trigonal CdNaCsS2 in P3m1 | DFT (PBEsol) | electron effective mass 0.21 m_e
rhombohedral Pt2Ti2GeSi in R3m | optB88-vdW | electron effective mass 0.54 m_e
monoclinic YK2SbTe4 in P2/m | DFT (r2SCAN) (remark: doubtful) | electron effective mass 0.23 m_e
monoclinic BiLaO2Se in P21/m | DFT (r2SCAN) | electron effective mass 0.83 m_e
rhombohedral In2BiCsBr6 in R3 | AM05 | electron effective mass 1.04 m_e
monoclinic BeCsCl3 in C2/m | AM05 | electron effective mass 0.41 m_e
AuS2Cl in C2221 | DFT (PBEsol) | electron effective mass 0.44 m_e
tetragonal NbZr2LaO8 in I-4 | DFT (PBEsol) | electron effective mass 2.42 m_e
CdGe2O2Br2 in C2/m | DFT (LDA) | electron effective mass 0.40 m_e
CaMg2Sb2 in P-3m1, +3% biaxial strain in the (0001) plane, other dimensions held | DFT (PBEsol) | electron effective mass 0.29 m_e
monoclinic Mg6SSe2Te3 in Pm | r2SCAN-L | electron effective mass 0.25 m_e
rhombohedral Hf3S3Se2Te in R3 | r2SCAN+D3(BJ)-ATM+SOC | electron effective mass 0.56 m_e
monoclinic Al2Sr2O5 in C2/m | DFT (PBEsol) | electron effective mass 0.37 m_e
triclinic K2SeSO8 in P1 | BEEF-vdW | electron effective mass 2.73 m_e
NaGaSe2 in I-42d | DFT (r2SCAN) | electron effective mass 0.24 m_e
triclinic Al2AgLiSe3Te in P1 | DFT (r2SCAN) | electron effective mass 0.22 m_e